Simulation summary

LaPdAl6 in P4/mmm
functional: DFT-r2SCAN
energy of formation: -0.54 eV per atom

Ti2NbC in C2/m, No. 12
functional: DFT-r2SCAN
energy of formation: -0.48 eV per atom

Ta3Nb6Rh in P21/m, No. 11
functional: DFT-r2SCAN
energy of formation: -0.12 eV per atom

Ca6PtBi2 in P-62m, No. 189
functional: r²SCAN+rVV10
energy of formation: -0.84 eV per atom

Sr3LaMn2W2O12 in P21, No. 4
functional: r²SCAN+U
energy of formation: -2.82 eV per atom

BaBe2(PO4)2 in P-3m1, No. 164
functional: DFT-r2SCAN
energy of formation: -2.92 eV per atom

MgCoZn in Imma, No. 74
functional: DFT-r2SCAN
energy of formation: -0.09 eV per atom

Ca2CoPt4Ge3 in P-4m2, No. 115
functional: DFT-r2SCAN
energy of formation: -0.74 eV per atom

Y4Ni3Ge in Pmm2, No. 25
functional: DFT-r2SCAN
energy of formation: -0.53 eV per atom

ErMn6Sn6 in P6/mmm
functional: DFT-r2SCAN
energy of formation: -0.18 eV per atom

Pt3AuSi6 in R-3m, No. 166
functional: DFT-r2SCAN
energy of formation: -0.38 eV per atom

Sc3Hf2Zn3 in Immm
functional: DFT-r2SCAN
energy of formation: -0.27 eV per atom

FeNiPt2 in Pmmm, No. 47
functional: DFT-r2SCAN
energy of formation: -0.27 eV per atom

Sr2LaSbO6 in Fm-3m, No. 225
functional: DFT-r2SCAN
energy of formation: -2.75 eV per atom

Lu2CoGa3 in P-3m1, No. 164
functional: DFT-r2SCAN
energy of formation: -0.58 eV per atom

AgTi2Te4 in P2/m, No. 10
functional: r²SCAN+rVV10
energy of formation: -0.65 eV per atom

Zr4Rh3Au in Imm2, No. 44
functional: DFT-r2SCAN
energy of formation: -0.81 eV per atom

Sr3Rh2Ga4 in C2/m, No. 12
functional: DFT-r2SCAN
energy of formation: -0.60 eV per atom

Ta2AuAl in Pmmm, No. 47
functional: DFT-r2SCAN
energy of formation: -0.21 eV per atom

MoRh5Pt6 in Immm, No. 71
functional: DFT-r2SCAN
energy of formation: -0.13 eV per atom

LuPuO4 in P4/mmm, No. 123
functional: r²SCAN+U
energy of formation: -3.46 eV per atom

CrAmOS2 in C2/m, No. 12
functional: DFT-r2SCAN
energy of formation: -2.01 eV per atom

Cr2TcAsO6 in P1, No. 1
functional: r²SCAN+U
energy of formation: -1.68 eV per atom

C4H10Bi in P21/c, No. 14
functional: r²SCAN+rVV10
energy of formation: -0.08 eV per atom

Cu4AgZn5 in P4/mmm, No. 123
functional: DFT-r2SCAN
energy of formation: -0.09 eV per atom

ZrW2O8 in C2/m, No. 12
functional: r²SCAN+rVV10
energy of formation: -2.67 eV per atom

Zn3NF3 in Pm-3m, No. 221
functional: DFT-r2SCAN
energy of formation: -1.66 eV per atom

CsLu3Cu2Te6 in C2/m, No. 12
functional: r²SCAN+rVV10
energy of formation: -1.20 eV per atom

Y7Ni16 in I-42m
functional: DFT-r2SCAN
energy of formation: -0.37 eV per atom

BaRhAg2In4 in R-3m, No. 166
functional: DFT-r2SCAN
energy of formation: -0.33 eV per atom

Sc4AsSe2 in Cmcm
functional: DFT-r2SCAN
energy of formation: -1.45 eV per atom

CsTbZnSe3 in Cmcm, No. 63
functional: r²SCAN+rVV10
energy of formation: -1.67 eV per atom